Compound  Space group  Method  Result
Ac3 N8 P2 Pa1  P-3m1, trigonal  r2SCAN  m* of holes parallel to the (001) plane 1.9 mₑ; hole effective mass along [001] 0.93 mₑ
LuVF6  C2/m  r2SCAN+U  effective mass of holes at 12° to the bc-plane normal 13 mₑ; hole effective mass along [010] 18 mₑ; m$_{h}$ at 12° to [001] 29 mₑ
InSeI  P3m1, trigonal  r2SCAN+rVV10  m* of holes parallel to the (001) plane 2.1 mₑ; hole effective mass along [001] 0.44 mₑ
Al1 F6 Hg1 K1  P-31c, trigonal  r2SCAN  m* of holes parallel to the (001) plane 9.2 mₑ